First-principles data

Crystal, Space group, Case, Method, Remark, Magnetic moment [μB/atom]
L12 VPd3, -, uniaxial strain ε = +0.75% along [111], HISS, not the ground state; doubtful, 0.79
trigonal BaIrPdO6, No. 149, -1.6% equibiaxial strain in (0001), BLYP, -, 0.33
trigonal Be3Mn3Se4Te2, No. 156, -, HLE17, not the ground state, 1.25
tetragonal gadolinium vanadate, No. 125, uniaxial strain ε = -1% along [110], HSE, -, 1.17
orthorhombic Fe5Ga, No. 65, +1.6% equibiaxial strain in (001), LDA, -, 1.83
cubic Fe2NiSn, No. 216, -, r2SCAN-L, -, 1.33
cubic BaSrFe2C6, No. 225, cell parameters taken from BaSrFe2O6, WC, -, 0.43
tetragonal MnZn3Te4, No. 111, -, r2SCAN+rVV10, -, 0.00